First-principles data

Al₂PtSr (10-10) surface (R-3m), thickness t = 9.9 Å by PBEsol => electron work function 3.15 eV
Mn3Co (Fm-3m) by PET-OMat-S (machine-learned potential) (remark: without LO-TO splitting) => maximum zone-center phonon frequency (no LO-TO splitting) 244 1/cm
Fe₄VTi₃ (110) surface (P4/mmm), thickness t = 4.1 Å by r2SCAN (remark: doubtful) => DOS near EF (about ±0.2 eV) 1.034 states/eV per atom, electron spin polarization in an energy window around EF -42.96 %, maximum atom-resolved spin moment 2.014 μB
PtCs₂F₆ (P-3m1) by HSE06 => theoretical Eg 4.98 eV
Sr2MnFeO6 (P4/mmm), neutral Mn vacancy, 40-atom cell by OFR2 => DOS near EF (about ±0.4 eV) 0.379 states/eV per atom, electron spin polarization in an energy window around EF 40.29 %, net spin magnetization integrated over the cell 20.57 μB, maximum atom-resolved spin moment 2.827 μB
WMoGe2Si2 (P4/mmm), (110) surface, 6.9 Å film by HSE06 => DOS near EF (about ±0.2 eV) 0.593 states/eV per atom
Nb₅S₄ (I4/m), Cl atom occupying a S lattice site (Cl_S), substitution level 1/12 by rMS-RPBEl (remark: doubtful: it includes the strain energy of another functional's geometry) => ΔE_sub 1.68 eV
UCaO₄ (R-3m) by LDA (remark: doubtful) => CBM effective mass 4.37 m_e
Al₆Pt₄Ca (P-6m2), In atom occupying an Al lattice site (In_Al) (5-fold site), substitution level 1/18 by r2SCAN => DOS near EF (about ±0.4 eV) 0.338 states/eV per atom
LaCaAsSe (11-20) surface (R3m), thickness t = 12.8 Å by optB88-vdW => electron affinity χ 3.25 eV
Ca₃Na₆Ge₃Se₂Br₁₆ (P1), close dopant pair by HSE06 => a-axis length 7.270 Å, b-axis length 7.500 Å, unit-cell edge length c 19.64 Å, shortest Se–Se distance 4.029 Å
CdMgSTe (11-20) surface (R3m), thickness t = 10.8 Å by HISS+SOC => theoretical Eg 2.42 eV
Sn₂Ta₂ZrHf (Fmm2) by HSE06 => average volume per atom 20.9 Å³/atom
Mo₂As₃ (C2/m) by PBEsol => formation enthalpy -0.32 eV per atom
In₃AgAu₂Ca₃ (P31m), neutral Au-on-In antisite defect (Au_In), pure-element reservoirs, 27-atom supercell by PBEsol => E_f -0.08 eV
CaSO₄ (I4₁/a), In atom occupying a Ca lattice site (In_Ca), substitution level 1/8 by r2SCAN => net spin magnetization integrated over the cell 1 μB, maximum atom-resolved spin moment 0.414 μB